am-Ga2O3, Ga atom (neighbours O at 1.82, 1.84, 1.89 and 2.02 Å; nearest metal Ga at 2.77 Å; 2.45 Å from the defect) at an O vacancy (charge +2; the missing O was bonded to 3 Ga; nearest metals Ga at 2.4 Å, Ga at 2.4 Å, Ga at 3.0 Å, Ga at 3.2 Å and Ga at 3.5 Å)
functional: HSE06 on r2SCAN geometries
remark: such values missed their lab check; a learned potential made the glass; includes a lasting rearrangement of the glass
NQCC C_Q for Ga-71: 50.6 MHz
quadrupolar asymmetry parameter η_Q: 0.50

amorphous In-Ga-Zn oxide (In:Ga:Zn = 2:1:1), Ga atom (bonded to 4 O; 2.83 Å from the defect) at interstitial H (charge -1; as H on metal; nearest metals Ga at 1.7 Å, Ga at 1.7 Å, Ga at 2.8 Å, Ga at 3.1 Å and Zn at 3.3 Å)
functional: LAK on r2SCAN geometries
remark: such values missed their lab check; a learned potential made the glass; usually not the lowest form at this charge
NQCC C_Q for Ga-71: 17.0 MHz

a-InGaO (In:Ga = 1:2), Ga atom (bonded to 5 O; 3.73 Å from the defect) at interstitial H (charge -1; as a hydroxyl; nearest metals Ga at 2.4 Å, In at 2.5 Å, In at 2.8 Å, Ga at 2.9 Å and Ga at 3.0 Å)
functional: LAK on r2SCAN geometries
remark: such values missed their lab check; a learned potential made the glass; it may ionize in a larger cell; metals trap two of the electrons, and in HSE06 such forms are almost never as stable as charge +1
NQCC C_Q for Ga-71: 8.5 MHz

amorphous In-Ga-Zn-O (In:Ga:Zn = 1:3:2), Ga atom (bonded to 4 O; 3.95 Å from the defect) at an O vacancy (charge 0; the missing O was bonded to 1 In, 1 Ga and 2 Zn; nearest metals Ga at 1.4 Å, Zn at 1.4 Å, In at 2.5 Å, Zn at 2.7 Å and Zn at 3.4 Å)
functional: LAK on r2SCAN geometries
remark: such values missed their lab check; a learned potential made the glass
NQCC C_Q for Ga-71: 19.0 MHz

am-InGaZnO4, Ga atom (bonded to 6 O; 3.99 Å from the defect) at an O vacancy (charge 0; the missing O was bonded to 1 In, 1 Ga and 1 Zn; nearest metals In at 1.4 Å, Ga at 1.6 Å, Zn at 2.3 Å, Zn at 2.8 Å and Zn at 3.0 Å)
functional: DFT-r2SCAN
remark: such values missed their lab check; a learned potential made the glass
NQCC C_Q for Ga-71: 10.9 MHz
quadrupolar asymmetry parameter η_Q: 0.31

amorphous In-Ga-Zn-O (In:Ga:Zn = 4:2:3), Ga atom (bonded to 4 O; to 5 O without the defect; 2.27 Å from the defect) at an O vacancy (charge +2; the missing O was bonded to 2 In and 2 Ga; nearest metals Ga at 2.3 Å, In at 2.3 Å, Ga at 2.6 Å, In at 2.6 Å and In at 3.4 Å)
functional: HSE06 on r2SCAN geometries
remark: such values missed their lab check; a learned potential made the glass; the sign means little, as η is near 1
NQCC C_Q for Ga-71: 10.1 MHz

amorphous Ga-Zn oxide (Ga:Zn = 5:1), Ga atom (bonded to 4 O; 2.90 Å from the defect) at an O vacancy holding two H (charge 0; as two H on metals; the missing O was bonded to 2 Ga and 2 Zn; nearest metals Zn at 1.8 Å, Ga at 2.0 Å, Ga at 2.1 Å, Zn at 2.3 Å and Ga at 3.3 Å)
functional: LAK on r2SCAN geometries
remark: such values missed their lab check; a learned potential made the glass
NQCC C_Q for Ga-71: 11.7 MHz

amorphous In-Ga-Zn oxide (In:Ga:Zn = 1:1:4), Ga atom (bonded to 4 O at 1.81 to 1.88 Å), defect-free, quenched sample 1
functional: LAK on r2SCAN geometries
remark: such values missed their lab check; a learned potential made the glass
NQCC C_Q for Ga-71: -8.0 MHz